gaseous SiMe2(OtBu), name: (tert-butoxo)dimethylsilicon by CCSD(T)//ωB97X-D3(BJ) (remark: not checked against measurements) -> vertical ionization energy 7.02 eV, adiabatic ionization potential 5.77 eV, EA (vertical) 0.39 eV, AEA 1.03 eV, vertical detachment energy of the anion 1.60 eV
gaseous HfCl3(hmds), name: (bis(trimethylsilyl)amido)trichlorohafnium by B2GP-PLYP-D3(BJ)//ωB97X-D3(BJ) (remark: not checked against measurements) -> vertical ionization energy 9.43 eV, adiabatic ionization potential 8.85 eV, EA (vertical) 0.00 eV, AEA 0.79 eV, vertical detachment energy of the anion 1.77 eV
gaseous CoMe(CO)3, name: tricarbonyl(methyl)cobalt by CCSD(T)//ωB97X-D3(BJ) (remark: not checked against measurements; a large triples correction; a ground state's spin is unsure) -> vertical ionization energy 7.97 eV, adiabatic ionization potential 7.73 eV
gaseous ZrCl3(dmae), name: trichloro(2-dimethylaminoethoxo)zirconium by r²SCAN-D4//ωB97X-D3(BJ) (remark: not checked against measurements) -> vertical ionization energy 9.57 eV, adiabatic IP (cation undergoes rearrangement) 8.10 eV, EA (vertical) 0.33 eV, AEA 0.75 eV, vertical detachment energy of the anion 1.17 eV
gaseous BH2(NiPr2), name: (diisopropylamino)borane by r²SCAN-D4//ωB97X-D3(BJ) (remark: this method's mean absolute error is over its lab check's limit) -> vertical ionization energy 8.84 eV
gaseous RuH(hfac)(CO)2, name: dicarbonyl(hexafluoroacetylacetonato)hydridoruthenium by r²SCAN-D4//ωB97X-D3(BJ) (remark: not checked against measurements) -> vertical ionization energy 9.19 eV, adiabatic ionization potential 9.07 eV, EA (vertical) 1.57 eV, AEA 2.09 eV, vertical detachment energy of the anion 2.36 eV
gaseous SeMe(OtBu), name: (tert-butoxo)(methyl)selenium by ωB97M-V//ωB97X-D3(BJ) (remark: not checked against measurements) -> vertical ionization energy 8.21 eV, adiabatic ionization potential 7.69 eV, AEA 0.36 eV
gaseous NbCl4(OtBu), name: (tert-butoxo)tetrachloroniobium by ωB97M-V//ωB97X-D3(BJ) (remark: not checked against measurements) -> vertical ionization energy 10.48 eV, EA (vertical) 2.51 eV, AEA 2.91 eV, vertical detachment energy of the anion 3.18 eV
gaseous As(NEtMe)2(OH), name: bis(ethylmethylamino)(hydroxy)arsine by B2GP-PLYP-D3(BJ)//ωB97X-D3(BJ) (remark: not checked against measurements) -> vertical ionization energy 7.97 eV, adiabatic ionization potential 7.30 eV
gaseous Sc(OEt)3, name: triethoxoscandium by B2GP-PLYP-D3(BJ)//ωB97X-D3(BJ) (remark: not checked against measurements) -> vertical ionization energy 9.45 eV, adiabatic ionization potential 8.81 eV, EA (vertical) 0.08 eV, AEA 0.20 eV, vertical detachment energy of the anion 0.62 eV
gaseous Fe(C6H6)(C4H6), name: (benzene)(butadiene)iron by r²SCAN-D4//ωB97X-D3(BJ) (remark: not checked against measurements; the double hybrid and the other functionals disagree) -> vertical ionization energy 6.44 eV, adiabatic ionization potential 5.97 eV
gaseous BCl2(hfac), name: dichloro(hexafluoroacetylacetonato)borane by PBE0-D3(BJ)//ωB97X-D3(BJ) (remark: not checked against measurements) -> vertical ionization energy 10.50 eV, adiabatic ionization potential 9.88 eV, EA (vertical) 2.51 eV, AEA 3.06 eV, vertical detachment energy of the anion 3.56 eV
gaseous WO2(OtBu)2, name: bis(tert-butoxo)dioxotungsten by ωB97M-V//ωB97X-D3(BJ) (remark: not checked against measurements) -> vertical ionization energy 10.34 eV, adiabatic ionization potential 9.61 eV, AEA 0.86 eV, vertical detachment energy of the anion 2.03 eV
gaseous Zr(NCO)(NMe2)3, name: tris(dimethylamido)(isocyanato)zirconium by r²SCAN-D4//ωB97X-D3(BJ) (remark: not checked against measurements) -> vertical ionization energy 7.51 eV, adiabatic ionization potential 6.99 eV, AEA 0.05 eV, vertical detachment energy of the anion 0.78 eV
gaseous Cr(CO)4(PF3), name: tetracarbonyl(trifluorophosphine)chromium by r²SCAN-D4//ωB97X-D3(BJ) (remark: not checked against measurements) -> vertical ionization energy 8.57 eV, EA (vertical) 2.17 eV, AEA 2.57 eV, vertical detachment energy of the anion 2.85 eV
gaseous LaCl2(NHtBu), name: (tert-butylamido)dichlorolanthanum by CCSD(T)//ωB97X-D3(BJ) (remark: not checked against measurements) -> vertical ionization energy 8.69 eV, adiabatic IP (cation undergoes rearrangement) 7.89 eV, EA (vertical) 0.92 eV, AEA 1.04 eV, vertical detachment energy of the anion 1.13 eV
gaseous Si(GeH3)(NMe2)3, name: tris(dimethylamino)(germyl)silane by B2GP-PLYP-D3(BJ)//ωB97X-D3(BJ) (remark: not checked against measurements) -> vertical ionization energy 7.55 eV, adiabatic ionization potential 7.29 eV
gaseous TaCl4(SMe), name: tetrachloro(methanethiolato)tantalum by CCSD(T)//ωB97X-D3(BJ) (remark: not checked against measurements) -> vertical ionization energy 9.84 eV, adiabatic ionization potential 8.86 eV, EA (vertical) 2.16 eV, AEA 2.48 eV, vertical detachment energy of the anion 2.68 eV
gaseous Co(CO)2(NO)(NMe3), name: dicarbonyl(nitrosyl)(trimethylamine)cobalt by r²SCAN-D4//ωB97X-D3(BJ) (remark: not checked against measurements) -> vertical ionization energy 7.43 eV, adiabatic ionization potential 7.23 eV, AEA to a weakly bound anionic complex of fragments 0.83 eV, VDE (anion optimizes to a loose complex of fragments) 1.90 eV
gaseous TiCl3(dmp), name: trichloro(3-dimethylaminopropyl)titanium by ωB97M-V//ωB97X-D3(BJ) (remark: not checked against measurements) -> vertical ionization energy 9.42 eV, EA (vertical) 1.68 eV, AEA 2.22 eV, vertical detachment energy of the anion 2.59 eV
gaseous Sb(OH)(OiPr)2, name: hydroxodiisopropoxoantimony by PBE0-D3(BJ)//ωB97X-D3(BJ) (remark: not checked against measurements) -> vertical ionization energy 9.21 eV, adiabatic ionization potential 8.76 eV, AEA 0.41 eV, vertical detachment energy of the anion 2.01 eV
gaseous BMe2(OPh), name: dimethyl(phenoxy)borane by ωB97M-V//ωB97X-D3(BJ) (remark: not checked against measurements) -> vertical ionization energy 8.79 eV, adiabatic ionization potential 8.28 eV
gaseous La(vinyl)3, name: trivinyllanthanum by r²SCAN-D4//ωB97X-D3(BJ) (remark: not checked against measurements) -> vertical ionization energy 7.72 eV, adiabatic IP (cation undergoes rearrangement) 4.38 eV, EA (vertical) 0.40 eV, AEA 0.51 eV, vertical detachment energy of the anion 0.62 eV
gaseous Ga(OH)(Me-amd)2, name: bis(N,N'-dimethylacetamidinato)(hydroxo)gallium by ωB97M-V//ωB97X-D3(BJ) (remark: not checked against measurements) -> vertical ionization energy 7.47 eV, adiabatic ionization potential 7.01 eV